## OsBaGeO<sub>6</sub> in P312, #149
r2SCAN results
remark: doubtful: the gap is so narrow that the bands may be inverted
reciprocal of the direction-averaged inverse hole effective mass: 1.594 m0